Simulation summary

- (Sc, V):Hf<sub>0.5</sub>Zr<sub>0.5</sub>O<sub>2</sub>, antipolar orthorhombic Pbca, Sc/(all cations) = 9.38%, V/(all cations) = 9.38%, stress-free, one quasi-random Hf13Zr13Sc3V3O64 cell: r2SCAN+rVV10 mean Bader net atomic charge on scandium 2.13 e, mean Bader net atomic charge on hafnium 2.72 e, mean Bader net atomic charge on zirconium 2.69 e, mean Bader net atomic charge on vanadium 2.34 e, mean Bader net atomic charge on oxygen -1.31 e
- amorphous In-Zn oxide (In:Zn = 1:2), Zn atom (bonded to 4 O; to 5 O without the defect; 2.65 Å from the defect) at interstitial H (charge -1; as a hydroxyl; nearest metals Zn at 2.5 Å, Zn at 2.6 Å, Zn at 2.6 Å, In at 2.7 Å and In at 2.7 Å): HSE06 on r2SCAN geometries (remark: such values missed their lab check; a learned potential made the glass; it may ionize in a larger cell; metals trap two of the electrons, and in HSE06 such forms are almost never as stable as charge +1; includes a lasting rearrangement of the glass) C_Q(⁶⁷Zn) 20.7 MHz
- α-alumina, Mo substituting for Al, charge +2, spin 1/2, about C1 symmetry, nucleus: O with 3 Al at 1.89 to 2.07 Å and 1 Mo at 2.02 Å, 2.02 Å from the atom with the most spin: DD-PBE0 on HSE06 geometries isotropic ¹⁷O hyperfine constant A<sub>iso</sub> -4.02 MHz, anisotropic ¹⁷O hyperfine coupling constant b (A∥ = a + 2b) -6.25 MHz, e²qQ/h for ¹⁷O 3.13 MHz, Voronoi spin population of the atom 0.040 electrons
- α-cristobalite SiO<sub>2</sub>(101) surface with 4.9 single silanol groups/nm², reaction O-AlMe(OH)* + H2O → O-Al(OH)2* + CH4 (co-reactant's ligand exchange; following O-H* + AlMe3 → O-AlMe2* + CH4 and then O-AlMe2* + H2O → O-AlMe(OH)* + CH4; the grafted Al is bonded to one O and one OH of the surface), 1.63 nm² cell: r2SCAN+rVV10 (remark: this method missed its lab check on barriers) activation energy E<sub>a</sub> measured from the adsorbed state 1.32 eV, saddle-point energy relative to the reactant asymptote 0.21 eV, reverse energy barrier from the product state before desorption 1.77 eV
- rutile germanium dioxide, Au substituting for Ge, charge -1, spin 1, about D2h symmetry, nucleus: Ge with 6 O at 1.81 to 1.92 Å, 3.47 Å from the atom with the most spin, mean of 4 alike: DD-PBE0 on HSE06 geometries ⁷³Ge quadrupolar coupling constant 31.9 MHz, Voronoi spin population of the atom 0.003 electrons
- TS of the protolysis YCl<sub>3</sub>(g) + HCOOH(g) → Y(HCOO)Cl<sub>2</sub>(g) + HCl(g), singlet path: ωB97X-D3(BJ) imaginary frequency ν‡ (absolute value) 249 1/cm, net charge of the first reactant fragment from Hirshfeld population analysis 0.06 e
- gaseous Hf(NH2)3(NMe2), name: triamido(dimethylamido)hafnium: binary-encounter-Bethe (BEB) theory on G0W0 levels//ωB97X-D3(BJ) (remark: not checked against measurements) total EI cross section (70 eV) 22.8 Å², total EI cross section (100 eV) 22.1 Å², total EI cross section (200 eV) 17.6 Å², total EI cross section (500 eV) 10.3 Å², total EI cross section (1000 eV) 6.24 Å²
- hydrogen-free silicon oxycarbide glass with 9 atomic percent carbon (simulated as Si<sub>42</sub>C<sub>10</sub>O<sub>64</sub>), reaction Si-C + H2S → Si-SH + H-C of one molecule with one Si-C bond, at one 1.89 Å bond picked as typical, with the attacked Si bonded to 2 O and 2 C, and the leaving C to 4 Si at angles of 82°, 112° and 120° to the bond: r2SCAN+rVV10 (remark: barely checked against measurements; the glass is a bond-switching model; probably about 0.2 eV too low, to judge by coupled cluster on molecules) E(TS) − E(free molecule) − E(empty glass) 3.28 eV, reaction barrier measured from the molecule's most stable state beside the bond 3.69 eV